Within DFT (r2SCAN), the recoil ejection of SiCl from the surface of Si0.5Ge0.5(100) (2×1), H-capped on every dimer atom, with 1.6 nm⁻² of the H exchanged for Cl (SiCl with 3 Si-Ge bonds to the surface given a translational kick straight out along the normal, its Si starting 1.94 Å under the highest atom, in a 1.22 nm² cell at 0 K) is found to have a pre-kick mean Si-Ge bond length to the surface of 2.41 angstrom, a Si-Cl bond length within the group before the kick of 2.08 angstrom and a total Bader charge of the group before recoil of 0.17 e.